Q: What does HSE06 hybrid DFT give for the MgCaBa3 (001) surface [Cmcm, #63] (12.5 Å thin film) (remark: doubtful: it includes the strain energy of another functional's geometry)?
A: The γ_surf is 0.33 J m-2.

Task: estimate the HSE06 hybrid DFT result for a neutral O interstitial in GaCd2NaO4 [I-42m, #121] (relative to the pure elements, supercell of 40 atoms) (remark: doubtful: it includes the strain energy of another functional's geometry).
Answer: defect formation energy 1.49 eV

Task: estimate the r²SCAN+D3(BJ) result for a neutral Ag-on-Pt antisite in Mo9Pt2Ag [P2/m] (24-atom cell).
Answer: density of states within about 0.4 eV of the Fermi energy 0.694 states/eV per atom

Task: estimate the PBEsol+DMFT result for C on the N site (site 2 of 8) in TiZr4Hf3N8 [P3m1, #156] (dopant: C, 12.5%).
Answer: largest long-lived d-shell local moment in the paramagnetic state 0.064 Bohr magnetons and instantaneous d-shell moment (maximum over sites) 1.393 Bohr magnetons

Task: estimate the HSE12s result for the (11-20) surface of ThCu2P2 [P-3m1] (7.9 Å film).
Answer: theoretical minimum vertical band gap 1.244 eV

Task: estimate the SevenNet-0 (machine-learned potential) result for Au3Cu5Sc2Ca6 [I4mm, #107].
Answer: bulk modulus K 54 GPa

Q: What does DFT (PBEsol) give for Pt4Cu3Al3 [P3m1]?
A: The heat of formation is -0.50 eV/atom.

Task: estimate the r2SCAN meta-GGA result for Mn on the Cr site in hexagonal dichromium nitride (1 out of 18) (remark: doubtful: the cells may be in different spin or electronic states, so their differences needn't come from the stated change).
Answer: density of states within about 0.4 eV of the Fermi energy 0.602 states/eV per atom and total magnetization of the cell 4.766 Bohr magnetons